Crystal  Symmetry  Case  Functional  Remark  Result
gaseous Sn(CF3)⁻  -  anion of: (trifluoromethyl)tin  ωB97M-V//ωB97X-D3(BJ)  -  multiplicity of the electronic ground state 3
amorphous In-Ga-Zn oxide (In:Ga:Zn = 1:2:1)  -  O atom (bonded to 1 In, 1 Ga and 1 Zn; 3.84 Å from the defect) at interstitial H (charge -1; as a hydroxyl; nearest metals Ga at 2.5 Å, Ga at 2.6 Å, Ga at 2.9 Å, Ga at 3.0 Å and Zn at 3.2 Å)  DFT (r2SCAN)  such values missed their lab check; a learned potential made the glass; metals trap two of the electrons, and in HSE06 such forms are almost never as stable as charge +1  ¹⁷O quadrupole coupling constant (C_Q) 4.68 MHz; electric-field-gradient (EFG) asymmetry η 0.35
pristine Ru(0001) compared to a-SiO$_{2}$ with a surface OH density of 4.1 per nm²  -  initial uptake of (2,4-dimethylpentadienyl)(ethylcyclopentadienyl)ruthenium after the inhibitor butanal (100 Pa; a layer with a one-molecule gap in each cell wherever it stays), p$_{precursor}$ = 10 Pa  transition-state theory on r2SCAN+rVV10 (no better than guessing on published processes)  this method missed its lab check on sticking probabilities; first steps on ideal surfaces, not a film's selectivity; one patch of a glass that a learned potential made; the slab has a lower form; this approach missed its lab check on selectivity; uptake on Ru(0001) may be too high; uptake on SiO2 is rough  orders of magnitude by which uptake on Ru(0001) is faster than on SiO$_{2}$ at 250 °C 5.2; orders of magnitude by which uptake on Ru(0001) is faster than on SiO$_{2}$ at 350 °C 3.4
amorphous Ga-Zn oxide (Ga:Zn = 1:1)  -  O atom (bonded to 3 Ga; 3.51 Å from the defect) at interstitial H (charge -1; as H on metal; nearest metals Zn at 1.6 Å, Ga at 2.2 Å, Ga at 2.4 Å, Ga at 2.9 Å and Ga at 3.0 Å)  DFT (r2SCAN)  such values missed their lab check; a learned potential made the glass; usually not the lowest form at this charge  ¹⁷O quadrupole coupling constant (C_Q) 4.16 MHz; electric-field-gradient (EFG) asymmetry η 0.54
gaseous WH6⁻  -  doublet, anion of: tungsten hexahydride  ωB97X-D3(BJ)  -  Hirshfeld charge of the tungsten atom 0.02 e; least positive Hirshfeld partial charge among the hydrogen atoms -0.20 e; most positive Hirshfeld charge on a single H atom -0.16 e; integrated spin density on the W atom (Hirshfeld partitioning) 0.94; lowest Hirshfeld atomic spin density among the H atoms 0.00; maximum Hirshfeld spin population on a single H atom 0.02
InGaZnO$_{4}$ in the amorphous state  -  Zn atom (with a share of the trapped electrons; neighbours O at 2.02, 2.04 and 2.13 Å; nearest metal In at 2.61 Å; 1.7 Å from the defect) at an O vacancy holding one H (charge -1; as H on metal; the missing O was bonded to 3 In and 1 Zn; nearest metals Zn at 1.7 Å, In at 2.0 Å, In at 2.3 Å, In at 2.3 Å and Zn at 3.0 Å)  DFT (r2SCAN)  not checked against measurements; a learned potential made the glass; it may ionize in a larger cell; metals trap two of the electrons, and in HSE06 such forms are almost never as stable as charge +1; without the cell's charged background, about 0.2 eV higher per unit of positive charge; with the core hole its sign may differ  Zn 1s XPS binding energy shift (initial-state approximation) referenced to the mean of all Zn sites in the defect-free film 0.62 eV; initial-state Zn 1s core-level shift (CLS) from the same atom's binding energy in the pristine structure 0.39 eV
Ir  Fm-3m  Nb on Ir's site at the intrinsic stacking fault on (111)  DFT (r2SCAN)  not checked against measurements  E$_{seg}$ at the site nearest the fault plane, negative for binding -0.348 eV
gallium mononitride  -  Ni incorporated on the Ga sublattice, 1×10^20 uncharged defects per cm³, each with 3 unpaired electrons  HSE06 (partly with r2SCAN force constants) + T-matrix and Boltzmann transport  the same calculation in r2SCAN missed its lab check; leaves out scattering by the defect's spin or reorientation  average inverse relaxation time for phonon-defect scattering at 1 THz 0.0048 ns⁻¹; average inverse relaxation time for phonon-defect scattering at 1.5 THz 0.025 ns⁻¹; average inverse relaxation time for phonon-defect scattering at 2 THz 0.082 ns⁻¹; average inverse relaxation time for phonon-defect scattering at 3 THz 0.44 ns⁻¹; average inverse relaxation time for phonon-defect scattering at 4 THz 1.5 ns⁻¹; average inverse relaxation time for phonon-defect scattering at 6 THz 4.0 ns⁻¹
alpha-cristobalite SiO$_{2}$ (101) surface, single silanol coverage 4.9 /nm²  -  reaction O-SiMe2(NMe2)* + HCOOH → O-SiMe2(O2CH)* + HNMe2 (co-reactant's ligand exchange; following O-H* + SiMe2(NMe2)2 → O-SiMe2(NMe2)* + HNMe2; the grafted Si is bonded to one O of the surface), 1.63 nm² surface cell  r2SCAN+rVV10  not checked against measurements  E$_{ads}$ of the unreacted molecule (negative = bound) -0.27 eV; overall reaction energy, from separated reactants to separated products -0.46 eV; energy change from separated reactants to products still adsorbed on the surface -0.76 eV; product desorption energy 0.30 eV
Ru(0001) slab with a CH$_{2}$CHCHCH$_{2}$ adsorbate layer  -  surface cell area 1.02 nm²  rev-vdW-DF2  -  work function at an adsorbate density of 3.9 nm⁻² 3.84 eV; mean net charge per adsorbate from Bader analysis, coverage 3.9 per nm² -0.52 e
AlMe3 adsorbed on bare zinc-blende ZnS(110)  -  coverage 0.82 × 10¹⁴ cm⁻², molecular state  rev-vdW-DF2//r2SCAN+rVV10  the same calculation in r2SCAN+rVV10 missed its lab check  adsorption energy with respect to half a free trimethylaluminum dimer -0.47 eV
gaseous TiOBr2⁻  -  doublet, anion of: dibromooxotitanium  ωB97X-D3(BJ)  -  distance between Ti and O 1.630 Å; Ti–Br interatomic distance (central atom to ligand) 2.500 Å; ∠Br–Ti–Br 122 degrees; ∠Br–Ti–O 119 degrees
the transition state of the gas-phase silylation RhCl(CO)2 + SiH4 → Rh(SiH3)(CO)2 + HCl  -  singlet path  ωB97X-D3(BJ)  -  length of the Rh-Cl bond being cleaved 2.44 Å; MBO(Rh–Cl) for the breaking bond 0.47; length of the H-Si bond being cleaved 2.05 Å; MBO(H–Si) for the breaking bond 0.18; length of the developing rhodium–silicon bond 2.44 Å; Mayer bond order of the forming Rh-Si bond 0.68
aqueous [CrF4(H2O)2]⁻  -  octahedral, quartet  ωB97M-V/SMD//B3LYP-D4 with no outer waters  -  partial charge on Cr from IAO population analysis 1.62 e; mean q$_{IAO}$ per F ligand -0.72 e; IAO group charge averaged over the water ligands 0.13 e; q$_{IAO}$(most positive H) 0.434 e; N$_{α}$ − N$_{β}$ on Cr 2.83
polar o-HfO$_{2}$ with 12.5% of the cations replaced by Nd and 3.12% of the O sites left vacant as compensation  -  zero stress, single Hf$_{28}$Nd$_{4}$O$_{62}$ SQS, homogeneous polarization switching via Pbcm, O ions crossing the cation planes  DFT (PBEsol)  the same calculation in r2SCAN+rVV10 missed its lab check; the polar phase is strongly distorted; includes an atom's hop to another site; real films switch at far lower fields  ideal coercive field from the steepest point of the switching energy profile, forward 16.7 MV/cm; intrinsic coercive field from max. dE/dP along the path, backward switching 17.4 MV/cm
the gas-phase dissociative electron attachment e⁻ + SnMe3(OH) → SnMe3⁻ + OH  -  -  ωB97M-V//ωB97X-D3(BJ)  not checked against measurements  thermochemical reaction threshold ΔE(0 K) 2.52 eV
charge-compensated Y-doped tetragonal Hf$_{0.5}$Zr$_{0.5}$O$_{2}$ (P42/nmc) with Y on 6.25% of cation sites and vacancies on 1.56% of O sites  -  no applied stress, one SQS realization with cell contents Hf$_{15}$Zr$_{15}$Y$_{2}$O$_{63}$  HSE06 on r2SCAN+rVV10 geometries  the same calculation in r2SCAN+rVV10 missed its lab check  E − E_Pca2_1 22.7 meV per formula unit
GaN:Zn,Nb (8.33 and 4.17 cat%, respectively), layered hexagonal structure with the layers fixed flat  -  no applied stress, one SQS realization with cell contents Ga$_{42}$Zn$_{4}$Nb$_{2}$N$_{48}$  DFT (r2SCAN)  not checked against measurements  ΔE relative to wurtzite 418.6 meV per formula unit
orthorhombic disilicon dinitride oxide  Cmc2$_{1}$, No. 36  silicon–nitrogen divacancy, most stable geometry for each charge state  DD-r2SCAN  the supercell may bias an open shell's anisotropy; not checked against measurements  slope of the defect formation energy versus biaxial strain in the (001) plane (tensile positive) for charge state 0 -26 meV/%; slope of defect formation energy vs. axial tensile strain, uniaxial stress in the [100] direction, q = 0 -76 meV/%
clean W(110)  -  surface W atom (bonded to 10 W, and to F of the adsorbate; level with the adsorbate-free surface's top heavy atom; one of 4 alike) beside the adsorbed product of the step WF6 → WF5* + F*, θ = 0.88 nm⁻²  RPBE ΔSCF on r2SCAN+rVV10 geometries  its lab check passed, but had no case like this; the product may have lower forms  binding energy of the W 4f7/2 photoemission line (zero at the Fermi level, calibrated using one measured line) 31.42 eV; E$_{B}$(W 4f7/2) − E$_{B}$(substrate W 4f7/2) 0.03 eV
reaction Ti(N(CH3)2)(Cp)* → Ti(N(CH3)2)* + (Cp)* on Si-terminated C54-TiSi2(111)  -  -  harmonic transition-state theory on RPBE//rev-vdW-DF2  no saddle, and the path may rise further  log10 of the rate constant of the forward reaction in s⁻¹ at 200 °C -5.1; log10 of the rate constant of the forward reaction in s⁻¹ at 300 °C -1.9; log10 of the rate constant of the forward reaction in s⁻¹ at 400 °C 0.4
In-As hydrolysis step in acidic wet etching of InAs (modeled by the InCl$_{2}$(H$_{2}$O)-AsH$_{2}$ cluster) with aqueous H$_{3}$O⁺  -  3 extra explicit H2O, [etchant] = 1 M, hydrolysis pathway  LC-ωPBE-D3(BJ)/SMD//B3LYP-D4  this method missed its lab check; the change with temperature is unreliable; the metal has fewer neighbors than in many solids, so may react far more easily than its film; the metal may hold too few waters; ωB97M-V's barriers on metals are below measured ones  log₁₀(k$_{TST}$/s⁻¹) per bond (80 °C, [etchant] = 1 M) 2.2; log₁₀(k$_{TST}$/s⁻¹) per bond (160 °C, [etchant] = 1 M) 2.3
the reaction CH3I* → CH3* + I* on Ni/Si-terminated NiSi(111)  -  -  r2SCAN+rVV10//rev-vdW-DF2  the same calculation in rev-vdW-DF2 missed its lab check  reaction barrier measured from the adsorbed reactant 0.65 eV; transition-state energy referenced to the vapour-phase reactant -0.05 eV
Si(111) with each surface Si atom capped by one hydrogen atom  -  reaction Si-H* + BCl3 → Si-BCl2* + HCl (ligand exchange on a hydrogen-ended surface), 1.15 nm² supercell  rev-vdW-DF2//r2SCAN+rVV10  not checked against measurements  binding energy of the reactant to the surface (negative if bound) -0.27 eV; energy of the separated products relative to the separated reactants 0.55 eV; relative energy of the adsorbed product state before desorption (separated reactants = 0) 0.39 eV; gaseous product desorption energy 0.15 eV